DFT results

We ran PET-OMAD-S (machine-learned potential) on ordered Sr0.25Ca0.75F2 (No. 221) and found that its average lattice thermal conductivity at 300 K is 4.712 W/(m·K) and its mean κ_lat of the monoisotopic crystal at T = 300 K is 4.722 W/(m·K).

In experiments on Si (diamond cubic, Fd-3m), the thermal conductivity is 150 W/(m K) (300 K). We ran PET-OMAD-S (machine-learned potential) on silicon (No. 12) and found that its average lattice thermal conductivity at 300 K is 43.43 W/(m·K) and its mean κ_lat of the monoisotopic crystal at T = 300 K is 44.60 W/(m·K).

We ran r²SCAN on magnesium zinc oxide (Mg6ZnO7) (No. 166) and found that its average lattice thermal conductivity at 300 K is 17.49 W/(m·K), its basal-plane (⊥ c) lattice thermal conductivity at T = 300 K is 20.88 W/(m·K), its lattice thermal conductivity in the c direction at 300 K is 10.73 W/(m·K) and its mean κ_lat of the monoisotopic crystal at T = 300 K is 18.60 W/(m·K).

We ran PET-OMAD-S+D3(BJ) (machine-learned potential) on digallium pentatelluride (No. 87) and found that its average lattice thermal conductivity at 300 K is 2.986 W/(m·K), its basal-plane (⊥ c) lattice thermal conductivity at T = 300 K is 2.882 W/(m·K), its lattice thermal conductivity in the c direction at 300 K is 3.192 W/(m·K) and its mean κ_lat of the monoisotopic crystal at T = 300 K is 3.044 W/(m·K).